Q: What does TM give for PtHfS2Se2 [C2/m] (remark: doubtful: the gap is so narrow that the bands may be inverted)?
A: The average electron effective mass is 0.28 mₑ.

Measurements on unstrained SnCu2S3 (cubic, F-43m) find a density of 4.68 g/cm³ (experimental, not X-ray).
Task: estimate the r2SCAN result for SnCu2S3 [Imm2] (+1% biaxial strain in the (001) plane).
Answer: length of lattice vector a 3.916 angstrom, unit-cell edge length b 11.61 angstrom, c 5.314 angstrom, mass density 4.704 g/cm^3, average nearest-neighbor distance 2.323 angstrom and minimum first-shell coordination distance d_min of S 2.295 angstrom

Q: What does PBEsol give for Be7HgS5Se3 [P3m1]?
A: The average electron effective mass is 0.73 mₑ.

Q: What does rigid-ion Morse (force field) give for SnZrO4 [I-4m2] (+0.8% biaxial strain in the (001) plane)?
A: The atomic volume is 14 Å^3/atom.